Computed values

compound & symmetry & system & functional & remark & result \\
\hline
molybdenite (MoS2) & #194 & Ti dopant on a Mo site neighboring a vacancy on the S sublattice, 2H polytype, at the measured lattice, charge -2, atom: Ti with 5 S at 2.37 to 2.39 Å, part of the defect & PBEsol ΔSCF on r²SCAN geometries & such values missed their lab check, which had only other elements & Ti 2p BE shift referenced to the titanium-on-molybdenum defect with charge -2 0.08 eV \\
4H-SiC & #186 & Mg dopant on a Si site neighboring a Ti dopant on a Si site, 4H polytype, charge -2, on the Si site with 4 C at 1.88 to 1.89 Å, atom: Ti with 4 C at 1.91 to 2.04 Å, part of the defect & HSE06 ΔSCF on r²SCAN geometries & such values missed their lab check, which had only other elements & Ti 2p BE shift referenced to the titanium-on-silicon defect with charge 0 -1.13 eV \\
pair of (001) TiN electrodes separated by amorphous HfO2 and amorphous SiO2 (stack enriched in O by 1.7 atoms/nm²) & - & Ti atom (bonded to 6 N at 1.72 to 2.54 Å; bonded to the added N; 0.4 Å outside the electrode's outer plane against the amorphous SiO2) at N on O's site (2.1 Å into the amorphous SiO2 from the electrode's outer plane) in a stack & r²SCAN ΔSCF & atoms' shifts narrowly missed their lab check; one small model of the interface; the stack has a lower, rebuilt form & Ti 2p core-level shift relative to the same atom in the defect-free structure -0.76 eV \\
TiN(001)/a-Al2O3/TiN(001) stack & - & Ti atom (bonded to 5 N at 2.02 to 2.21 Å; 2.2 Å from the defect's centre; in the electrode's outer plane) at an O vacancy (2.2 Å into the amorphous Al2O3 from the electrode's outer plane) in a stack & LAK ΔSCF on r²SCAN geometries & atoms' shifts narrowly missed their lab check; one small model of the interface; the stack has a lower, rebuilt form & Ti 2p core-level shift relative to the same atom in the defect-free structure -0.04 eV \\